{"formula": "MgHfN2", "sg": "I4_1/amd, #141", "case": "start: r²SCAN", "xc": "GW (G0W0@r2SCAN)", "theoretical bandgap [eV]": 1.9}
{"formula": "Hf3N4", "sg": "C2/m", "xc": "DFT-r2SCAN", "theoretical density [g/cc]": 10.69, "decomposition energy ΔEd (compound minus competing phases) [meV/atom]": -86, "E_coh per atom [eV per atom]": 7.34, "measured": "Hf3N4 (cubic (c-Hf3N4), I-43d): density = 13.06 g/cm³"}
{"formula": "WMoNi2P4", "sg": "P-6m2, #187", "xc": "DFT-r2SCAN", "heat of formation [eV per atom]": -0.5}
{"formula": "CaIr2Si2", "sg": "P4/nmm", "xc": "DFT-r2SCAN", "total magnetic moment per atom [μB per atom]": 0.0}